1. the transition state of the gas-phase protolysis TaH2Cp2Cl + HCl → TaHCp2Cl2 + H2, singlet path: ωB97X-D3(BJ) modulus of the imaginary frequency ω‡ 186 cm-1, internuclear distance R(Ta–H) of the additional bond between the two reactant fragments 2.15 angstrom, MBO of the extra Ta–H bond between the two reactants 0.20, Hirshfeld partial charge summed over the first reactant's atoms 0.36 e
2. the transition state of the gas-phase ligand exchange SiH2I2 + Ga(CH3)3 → SiHI2CH3 + GaH(CH3)2, singlet path: ωB97X-D3(BJ) modulus of the imaginary frequency ω‡ 183 cm-1, internuclear distance R(Si–Ga) of the additional bond between the two reactant fragments 2.62 angstrom, MBO of the extra Si–Ga bond between the two reactants 0.27, Hirshfeld partial charge summed over the first reactant's atoms -0.13 e
3. saddle point for the gas-phase Sn(CH3)4 + Si2H6 → Sn(SiH3)(CH3)3 + SiH3CH3 silylation reaction, on the S = 0 spin surface: ωB97X-D3(BJ) modulus of the imaginary frequency ω‡ 271 cm-1, internuclear distance R(Sn–Si) of the additional bond between the two reactant fragments 2.90 angstrom, MBO of the extra Sn–Si bond between the two reactants 0.25, Hirshfeld partial charge summed over the first reactant's atoms 0.29 e
4. transition state of the gas-phase silylation Ir(hfac)(CO)2 + SiH4 → Ir(SiH3)(CO)2 + Hhfac, singlet path, step 1 of 2; Hhfac: hexafluoroacetylacetone (enol), hfac: hexafluoroacetylacetonate: ωB97X-D3(BJ) modulus of the imaginary frequency ω‡ 163 cm-1, internuclear distance R(Ir–H) of the additional bond between the two reactant fragments 1.90 angstrom, MBO of the extra Ir–H bond between the two reactants 0.22, Hirshfeld partial charge summed over the first reactant's atoms -0.02 e